formula & space group & theory & result \\
\hline
AlCuBrCl3 & P1, #1 & r²SCAN+rVV10 & CBM effective mass 0.41 m₀ \\
SnCoF4 & C2, #5 & r²SCAN+U & nearest-neighbour bond length d(Co–F) 1.97 angstrom; nearest-neighbour bond length d(Sn–F) 2.09 angstrom \\
AlCr8V3 & P3m1, #156 & DFT-r2SCAN & unscreened free-carrier plasma energy ħω_p 2.76 eV; minimum Drude plasma frequency over polarization directions 1.95 eV; first (lowest) plasmon energy 21.31 eV; absorptance averaged over the solar spectrum in the opaque limit 36 %; daylight transmission at 10 nm thickness 10 %; spectral extent of optical hyperbolicity 0.00 eV \\
La5AsS4 & I4/mmm, #139 & r²SCAN+rVV10 & V/N 26.1 Å3/atom \\
Au2Cs3I7 & I4/mmm, #139 & r²SCAN+rVV10 & reflectance at 450 nm 11 %; reflectance at 550 nm 16 %; reflectance at 633 nm 26 %; reflectance at 650 nm 28 % \\
Ag5Te2Se2 & C2/m, #12 & r²SCAN+rVV10 & DOS at E_F with SOC 0.30 per eV per atom \\
InLiSiF6 & P312, #149 & DFT-r2SCAN & energy separation between the two highest valence bands 2.66 eV \\
PtRh2RuLa8 & P2/m, #10 & DFT-r2SCAN & (ρλ)_max (worst transport axis) 27.6 ×10⁻¹⁶ Ω m² \\